Simulation summary

Calculations on the gas-phase dissociative ionization e⁻ + TaCpCl4 → TaCl4 + Cp⁺ + 2 e⁻ with PBE0-D3(BJ)//ωB97X-D3(BJ) (remark: not checked against measurements) yield a minimum energy thermochemically required for the reaction at 0 K of 11.14 eV.
Calculations on outward diffusion of O at the Si-terminated MnP-type RhSi(011) surface (axes b < a < c, 1.3 O atoms/nm², from its most stable site up to 2.15 Å deep to that on the surface) with rev-vdW-DF2 + harmonic transition-state theory (remark: not checked against measurements) yield a log₁₀ rate constant (s⁻¹) at 200 °C of 5.5, a log₁₀ rate constant (s⁻¹) at 300 °C of 6.8 and a log₁₀ rate constant (s⁻¹) at 400 °C of 7.7.
With PBEsol ΔSCF on r2SCAN geometries, we obtain for a Si atom (bonded to 4 O at 1.59 to 1.65 Å; 4.1 Å into the amorphous SiO2 from the electrode's outer plane) in a stack of a-HfO2/a-SiO2 between TiN(001) electrodes with 1.7 extra O atoms per nm² (remark: atoms' shifts narrowly missed their lab check; one small model of the interface; the shift's zero is unsure by a few tenths of an eV; the frozen core made Si's shifts 12% too large in test molecules) a Si 2p BE shift (reference: mean peak position in amorphous SiO2, 3–5.5 Å from the metal) of 0.52 eV, an initial-state contribution to the Si 2p core-level shift relative to the mean line in the amorphous SiO2 at 3 to 5.5 Å from the metal of 0.28 eV and a ΔBE(Si 2p) from final-state screening (vs. a-SiO2 average at 3–5.5 Å from the metal) of 0.24 eV.
With LAK on r2SCAN geometries, we obtain for N-doped 3C-SiC (F-43m, 4.5×10²⁰ cm⁻³, 0.926% of Si sites substituted) (periodic doping, neutral charge state, lattice vectors held at pristine r2SCAN values, 3m symmetry at the dopant, SOC off) (remark: not checked against measurements) a calculated mean energy of the majority-spin in-gap impurity band above the valence band maximum of 1.11 eV, a calculated bottom of the majority-spin impurity band in the band gap, measured from the valence band maximum of 1.06 eV, a calculated height of the majority-spin in-gap dopant band top above the VB edge of 1.12 eV, an occupation of the spin-up (majority) impurity band in the bandgap of 100 %, a N character of the majority-spin in-gap impurity band of 36 % and a contribution from the neighbours of N to the impurity band in the band gap (majority spin) of 33 %.
Calculations on the H_i defect in GaP (charge -1, atom: Ga with 1 H at 1.73 Å and 4 P at 2.35 to 2.68 Å, 1.7 Å from the defect) with r2SCAN ΔSCF (remark: such values missed their lab check, which had only other elements) yield an EB(Ga 2p) − EB(Ga 2p, perfect crystal) of -0.80 eV, an initial-state Ga 2p binding-energy shift with respect to the pristine crystal of -0.79 eV and a final-state term of the Ga 2p CLS (referenced to the defect-free bulk) of -0.01 eV.
Calculations on the reaction OH* + AcOH → OAc* + H2O (AcOH = acetic acid) on non-crystalline HfO2 with 6.7 surface OH groups per square nanometer (supercell area of 1.19 nm²) with r2SCAN+rVV10 (remark: this method missed its lab check on barriers; one patch of a glass that a learned potential made) yield an energy barrier with respect to the adsorbed state of 0.17 eV and an ETS − E(separated reactants) of -1.16 eV.
Calculations on the reaction HCOOH* → COOH* + H* on Mo(110) precovered with 5.3 Cl per nm² (1.12 nm² cell) with r2SCAN+rVV10//rev-vdW-DF2 (remark: the same calculation in rev-vdW-DF2 missed its lab check on clean surfaces' barriers; the barrier may be too high, as the path starts above the reactants' lowest state; the layer rearranges into a higher form than its reference, and a lower one may exist) yield an Ea of the reverse step, with the products adsorbed apart as the reference of 1.00 eV and a coverage-induced shift of the transition-state energy from its clean-surface value, both relative to the gas phase of 0.59 eV.
With r2SCAN+rVV10, we obtain for a Cl atom (bonded to Si of the surface; one of 2 alike) of reacted GeCl4 (split into Cl2Ge (on Si) and 2 × Cl (on Si)) on p(2×2) asymmetric-dimer reconstruction of clean Si(100) (0.85 nm⁻² coverage) (remark: other products may be lower) a bond length between adsorbate Cl and surface Si of 2.08 Å and a vertical distance above the highest heavy atom of the adsorbate-free surface of 1.7 Å.
Calculations on the etch reaction HfF4(s) + CH4(g) → HfF3(CH3)(g) + HF(g) of HfF4 (bulk) (C2/c) with rev-vdW-DF2//r2SCAN+rVV10 (remark: only r2SCAN+rVV10 has a lab check's verdict) yield an overall energy of reaction per atom etched of 4.18 eV.
With HSE06 on r2SCAN geometries, we obtain for an O atom (bonded to 4 Ga; 3.74 Å from the defect) at an O vacancy holding two H (charge +2; as one H on metal and a hydroxyl; the missing O was bonded to 3 Ga; nearest metals Ga at 1.8 Å, Ga at 1.8 Å, Ga at 2.6 Å, Ga at 3.1 Å and Ga at 3.5 Å) in amorphous form of Ga2O3 (remark: such values missed their lab check; a learned potential made the glass; the sign means little, as η is near 1) an oxygen-17 quadrupolar coupling C_Q of 2.86 MHz.
Calculations on Ba-alloyed SrTiO3 perovskite with 1 Ba on the Sr sublattice per 4 formula units (stress-free, space group Pm) with PBEsol (remark: not checked against measurements; a lower form of the perovskite cell exists) yield an ω_min of the optical phonons at Γ (20-atom cell, nonanalytic term excluded) of 35 cm-1 and a Gamma-point frequency of the top optical branch (20-atom cell, nonanalytic term omitted) of 814 cm-1.
With optB88-vdW//rev-vdW-DF2, we obtain for the reaction Al(CH3CH(CH2)CH3)2(acac)* → Al(CH3CH(CH2)CH3)(acac)* + CH3CH(CH2)CH3* on Al/Sc-terminated Al3Sc(111) (acac: acetylacetonate) (remark: this method puts whole depositions too far uphill) a reaction energy with each species adsorbed separately of -0.26 eV.
With r2SCAN with HSE06 band edges, we obtain for the Sb_Pb defect in Pb2ZrTiO6 (R3m, No. 160) (site 3a, first shell 9 × O at 2.77 Å on average, μi = μi(elemental)) (remark: not checked against measurements) a defect formation enthalpy with the Fermi energy at midgap of 0.34 eV and a defect charge state q (EF at midgap) of 1 e.
With r2SCAN+rVV10//rev-vdW-DF2, we obtain for *SiH3Br → *SiH3 + *Br over W(110) (remark: not checked against measurements) a reaction energy with each species adsorbed separately of -1.10 eV.
Calculations on the gas-phase reaction SrMe2 → SrMe + Me with PBE0-D3(BJ) (remark: not checked against measurements) yield a bond dissociation enthalpy at 298 K of 183.3 kJ/mol and a ΔS_rxn at 298 K and 1 bar of 111 J/(mol K).
Calculations on TiO2 in the rutile structure with Sr on 1 of the Ti sites and H on 2 of the interstitial sites in 16 formula units (lowest-energy configuration found, relaxed to zero stress, space group P1, ideal rutile axes with a ≤ b, single domain at 0 K and constant strain) with PBEsol (remark: the same calculation in r2SCAN+rVV10 missed its lab check; the rutile cell can't hold a distortion that may lower it; undoped rutile TiO2 comes out much too soft) yield a smallest eigenvalue of the static dielectric tensor of 98.2, a middle principal value of the diagonalised static permittivity tensor of 120 and a max. principal static k-value of 190.